{"compound": "ZrHfO4", "space_group": "Pc, No. 7", "system": "Y-Sc pair (YHf–ScHf), ordered phase of the alloy, minimum-energy defect configuration at each q", "method": "r2SCAN meta-GGA", "remark": "the pair may not be bound; not checked against measurements", "minimum principal component of the elastic dipole tensor, charge state -2, Fermi level at the valence band maximum (positive for expansion) [eV]": 6.2, "elastic dipole P_mid (intermediate eigenvalue, positive for outward expansion of the crystal), charge -2, EF = VBM [eV]": 13.2, "largest elastic dipole eigenvalue at charge -2, Fermi energy at the valence-band maximum (positive if the lattice expands) [eV]": 16.5}
{"compound": "cesium adatom on free-standing monolayer hexagonal BN", "method": "r2SCAN+rVV10", "remark": "the electrons may not be bound; the conduction band edge is a weakly bound state; such values missed their lab check", "donor ionization energy (0/+) [eV]": 2.14}
{"compound": "decomposition of the ZnI adsorbate to Zn and I adatoms on copper (111)", "method": "optB88-vdW//rev-vdW-DF2", "remark": "this method puts whole depositions too far uphill; an adsorbate has partly split", "ΔE_rxn (species adsorbed separately) [eV]": -0.07}
{"compound": "the aqueous cleavage of the Ti-O bond of Ti(OH)3-OTi(OH)3 (a cluster model of TiO2) by HF", "system": "1 further explicit water, etchant at 1 mol/L, a path on which the metal first binds the new group", "method": "B3LYP-D4/C-PCM", "remark": "this method missed its lab check; the metal has fewer neighbors than in many solids, so may react far more easily than its film; the metal may hold too few waters; ωB97M-V's barriers on metals are below measured ones; forms with a further bridge, which can be much lower, were left out", "free energy difference at 25 °C between the two points that fix the ωB97M-V barrier (upper minus lower) [kJ/mol]": 48.8}
{"compound": "AlN(0001), with NH2 on three in four of the top Al atoms and NH3 on the rest, after adsorbing 4.0 HCl per nm²", "system": "1.00 nm² cell", "method": "r2SCAN+rVV10", "remark": "the polar slab has an unscreened field", "vacuum level offset between the modified and unmodified surfaces (modified minus unmodified), referenced to the bulk-like region of the slab [eV]": 0.94}
{"compound": "amorphous oxide of Ga and Zn in the atomic ratio 1:1", "system": "Ga atom (bonded to 4 O at 1.83 to 1.90 Å), pristine, quenched model 7", "method": "r2SCAN meta-GGA", "remark": "such values missed their lab check; a learned potential made the glass; the sign means little, as η is near 1", "C_Q(⁷¹Ga) [MHz]": 13.2, "quadrupole asymmetry parameter η": 0.96}
{"compound": "third intermediate in the aqueous cleavage of the Si-Si bond of Si(OH)F-Si on an edge of a ten-atom cage cut from silicon and capped with H, as on a (100) face (a cluster model of silicon) by acid hydrolysis with H3O⁺", "system": "3 further explicit waters, etchant at 1 mol/L, associative path; at this point: with the bond broken and a new group on the center", "method": "ωB97M-V/SMD//B3LYP-D4", "IAO net charge q(Si) of the central atom [e]": 1.61, "IAO charge q(Si) of the leaving atom [e]": -0.38}
{"compound": "Pb monomer on Au(100)", "method": "r2SCAN+rVV10", "d(ad–Au), shortest, most stable site [Å]": 2.83, "adatom height at the lowest-energy site, relative to the outermost atom of the clean surface [Å]": 1.88, "net Bader charge at the lowest-energy adsorption site [e]": 0.66, "abs(ms) of the adatom from Hirshfeld partitioning, lowest-energy adsorption site [μ_B]": 0.00}